DFT results

tetragonal Co8Pd [I4/mmm] by r²SCAN (remark: metallic, and in good metals electrons carry most of the heat) -> bulk over shear modulus 2.07, longitudinal sound speed 5.91 km/s, transverse sound speed 3.21 km/s, mean sound speed 3.58 km/s, Debye temperature 474 K, minimum lattice thermal conductivity 1.4 W/(m K)
tetragonal NRhSr [P4_2/mmc] by r²SCAN -> volume 18.4 Å³ per atom
YCoRuGa2 [I-4m2] by r²SCAN -> width of hyperbolic range 0.00 eV, mean interband ε2 from 800 to 2500 nm 37
orthorhombic F5FeO2Zn [Imma] by r2SCAN+U -> electron mass (along c) 16 m_e, electron mass (along b) 44 m_e
tetragonal Ga2PdSc5 [I4/mcm] by r²SCAN -> formation energy -0.59 eV per atom
orthorhombic AgAlBa2Zn2 [Ibam] by r²SCAN -> mean Bader basin volume (Ba) 34.6 Å³, mean Bader basin volume (Ag) 23.8 Å³, mean Bader basin volume (Zn) 30.7 Å³, mean Bader basin volume (Al) 18.6 Å³
monoclinic C2H5N3S2 [P2_1] by r2SCAN+rVV10 -> electron density of states mass 7.2 m_e, effective density of conduction states at 300 K 4.8e+20 per cm³, distance to the next conduction band 0.00 eV, hole mass 5.3 m_e, hole density of states mass 5.9 m_e, effective density of valence states at 300 K 3.6e+20 per cm³
Co2Rh3 [C2/m] by r²SCAN -> electrons per atom (filled shells, Co 3d) 7.6, band centre from the Fermi level (filled shells, Co 3d) -2.94 eV, electrons per atom (filled shells, Rh 4d) 8.3, band centre from the Fermi level (filled shells, Rh 4d) -2.93 eV
monoclinic Au4Bi2GaIn [P2/m] by r²SCAN -> mean Bader charge (Au) -0.66 e, mean Bader charge (In) 0.76 e, mean Bader charge (Ga) 0.64 e, mean Bader charge (Bi) 0.61 e
BiClCu3O8Se2 francisite by r2SCAN+rVV10 -> gap slope with pressure -10.0 meV/GPa, calculated gap slope with log volume 0.69 eV, calculated least direct gap slope with log volume -1.96 eV, log moment slope with log volume 0.07, hydrostatic bulk modulus 69.0 GPa
trigonal Po2Th [P-3m1] by r2SCAN+rVV10 -> distance to the next valence band 0.13 eV
MgNbMoO6 [P42nm] by r2SCAN+U -> effective density of valence states at 300 K 1.4e+20 per cm³, distance to the next valence band of its spin 0.28 eV, distance to the valence top of the other spin 0.82 eV